Calculated properties

Compound  System  Functional  Remark  Result
substitutional C on the Si site with added H near the SiO$_{2}$/4H-SiC{0001} interface  0.8 Å deep in 4H-SiC, interface 1, Si-face (0001) 4H-SiC/SiO$_{2}$  hybrid DFT (HSE06)  one site in one model; the passivant doesn't stay bonded at the defect; includes a wider rearrangement of the stack; its depth differs with its charge; this method missed its lab check  thermodynamic transition level ε(+3/+1) relative to the 4H-SiC valence band maximum 0.00 eV
near-interface O vacancy in Al$_{2}$O$_{3}$/4H-SiC(0001)  4.8 Å from the Si-face 4H-SiC (0001) interface (interface 1) into the amorphous Al$_{2}$O$_{3}$, bonded to 4 Al  DFT (r2SCAN)  one site in one model; a lower structure may be missing; the same calculation in HSE06 missed its lab check  thermodynamic transition level ε(+2/0) relative to the 4H-SiC valence band maximum 1.23 eV